Calculated properties

Formula & Space group & System & Method & Remark & Result \\
\hline
Hg$_{3}$NI$_{3}$ & Pm, #6 & - & mTASK & - & mean electron effective mass 0.16 m_e \\
vanadium nickel selenide (VNi$_{3}$Se$_{4}$) & P$\bar{4}$3m, #215 & - & optB88-vdW & without LO-TO splitting & highest zone-center phonon frequency 319 cm-1 \\
Hf-Zr compound HfZr$_{4}$ & Immm, #71 & - & rev-vdW-DF2 & doubtful: the cells may differ in a second way, such as a distortion that only some of them made, so their differences needn't come from the stated change & density of states within about 0.2 eV of the Fermi level 0.929 states/eV per atom \\
Al$_{2}$PAsO$_{8}$ & Cmmm, #65 & - & PET-MAD-S 1.6 (machine-learned potential) & without LO-TO splitting & highest zone-center phonon frequency 884 cm-1 \\
V-Al compound V$_{3}$Al & P4/mmm, #123 & biaxial ε$_{∥}$ = -1.6%, (100) plane & GGA-PBEsol & - & density of states within about 0.2 eV of the Fermi level 0.755 states/eV per atom; mean Fermi velocity 2.735 10⁵ m/s; energy relative to the unstrained cell 5.981 meV/atom; mean in-plane stress, positive in tension -4.420 GPa \\
cesium rubidium magnesium hydride (Cs$_{2}$RbMg$_{3}$H$_{9}$) & R$\bar{3}$m, #166 & -3% [11$\bar{2}$0] uniaxial strain, lateral dimensions fixed & SG4 & - & energy relative to the unstrained cell 2.626 meV/atom; uniaxial stress, positive in tension -1.703 GPa \\
potassium yttrium bismuth sulfide (K$_{2}$YBiS$_{4}$) & P2/m, #10 & uniaxially strained by +2.25% along [100] & GGA-PBEsol & - & volume 26 Å³/atom \\
InAl$_{3}$SbAs$_{3}$ & P3m1, #156 & biaxial ε$_{∥}$ = -3%, (10$\bar{1}$0) plane & DD-RSH-CAM & - & calculated band gap 1.0 eV \\
titanium manganese germanide (Ti$_{7}$MnGe$_{4}$) & C2/m, #12 & biaxial ε$_{∥}$ = +1.6%, (001) plane & HSE & - & calculated band gap 0.0 eV \\
W-Rh-Al compound WRhAl & P3$_{1}$12, #151 & - & HISS+SOC & - & density of states within about 0.2 eV of the Fermi level 0.387 states/eV per atom \\
Zr3TiV4Ge4 & I4mm & - & r²SCAN & without LO-TO splitting & highest zone-center phonon frequency 313 cm-1 \\
Ta$_{2}$BP & P6$_{3}$/mmc, #194 & - & OFR2 & - & formation energy -0.9 eV/atom \\
Hf-Mo-Co compound HfMoCo$_{4}$ & F$\bar{4}$3m, #216 & - & MS-PBEl & doubtful: a missing or small moment may come from starting with too little spin, or none & formation energy -0.1 eV/atom \\
Mg3Mn2HgSe6 & P3m1 & - & HSE & not the ground state & lowest optical phonon at the zone centre (negative if imaginary) 22.71 cm⁻¹ \\
W2Mo2Te5Se3 & Pm & - & M06-SX & - & calculated band gap 1.3 eV \\
tin silicide (SnSi$_{3}$) & P3m1, #156 & uniaxially strained by -1% along [0001] & r²SCAN & - & volume 23 Å³/atom \\
Nb-Mo-In compound NbMo$_{2}$In$_{9}$ & Fmmm, #69 & - & WC & doubtful: it includes the strain energy of another functional's geometry & formation energy 0.2 eV/atom \\
magnesium sulfide (MgS) & P4$_{2}$/mnm, #136 & - & HSE & - & calculated smallest direct gap 4.494 eV \\
hafnium zirconium titanium telluride (HfZrTiTe$_{6}$) & P3m1, #156 & - & vdW-DF3-opt2 & - & formation energy -0.8 eV/atom \\
Ni-In-Sn compound Ni$_{2}$In$_{3}$Sn & Fmm2, #42 & - & PET-OMat-S (machine-learned potential) & - & volume 19 Å³/atom \\
Li-La-Pd-Pt compound Li$_{2}$La$_{4}$Pd$_{3}$Pt$_{3}$ & I4/mmm, #139 & - & HSEsol & - & calculated band gap 0.0 eV \\
calcium gallium oxide (CaGa$_{4}$O$_{7}$) & C2/c, #15 & - & r2SCAN+D3(BJ)-ATM & doubtful: it includes the strain energy of another functional's geometry & formation energy -2.3 eV/atom \\
magnesium zinc selenide (Mg$_{3}$ZnSe$_{4}$) & Cm, #8 & - & GGA-PBEsol & - & volume 25 Å³/atom \\
V3Mo2Pd & P4/mmm & - & BLYP & - & calculated band gap 0.0 eV \\
Sb$_{2}$OSe$_{2}$ & C2/m, #12 & - & HSE06+D3(BJ) & - & formation energy -0.6 eV/atom \\
Au-Ag-In compound Au$_{2}$Ag$_{3}$In & P$\bar{6}$m2, #187 & - & SevenNet-l3i5 (machine-learned potential) & - & bulk modulus 98 GPa \\
Al2BP3 & P3m1 & +1% uniaxial strain along [0001] & r²SCAN & without LO-TO splitting & highest zone-center phonon frequency 701 cm-1 \\
Hf$_{2}$SiB$_{6}$ & P6/mmm, #191 & - & MS2 & - & density of states within about 0.2 eV of the Fermi level 0.187 states/eV per atom \\
CaBePH & P3m1 & - & HSE & - & calculated smallest direct gap 3.063 eV; hole mass (harmonic mean over directions) 0.437 m_e \\
Mg-Sc-Ni compound Mg$_{2}$Sc$_{2}$Ni & I4/mmm, #139 & - & r²SCAN & - & volume 20 Å³/atom \\
Ba$_{4}$TeSeH$_{4}$ & Cmmm, #65 & - & MS2 & doubtful: it includes the strain energy of another functional's geometry & formation energy -1.2 eV/atom \\
In$_{2}$Al$_{2}$N$_{3}$As & Pm, #6 & (001) in-plane biaxial strain of -3%, no out-of-plane cell relaxation & BLYP & - & density of states within about 0.2 eV of the Fermi level 0.182 states/eV per atom; energy relative to the unstrained cell 21.03 meV/atom; mean in-plane stress, positive in tension -7.237 GPa \\